{"compound": "CuInP2Se6 monolayer with the CuInP2S6 prototype structure", "system": "at -2% biaxial strain, relaxed from a polar start, dipole pointing up", "method": "r2SCAN+rVV10", "remark": "not checked against measurements", "shortest In–Se bond length for 6-coordinate In [angstrom]": 2.69, "maximum In-Se distance for In with 6 neighbors [angstrom]": 2.82, "Cu-Se bond length (3-coordinated Cu) [angstrom]": 2.32}